Calculated properties

We ran r2SCAN+rVV10 on the etch step (*N)2(*NH)Si(CH3) + H2O(g) → (*N)2(*NH)Si(OH) + CH4(g) (H2O replacing CH3) on (0001) surface of β-Si$_{3}$N$_{4}$ terminated by NH$_{2}$ (6.0 nm⁻²) and NH (6.0 nm⁻²) (A$_{cell}$ = 1.50 nm²) (remark: the saddle may be that of another motion; so low a frequency is only rough) and found that its TS imaginary frequency (lower bound) is 70 cm-1.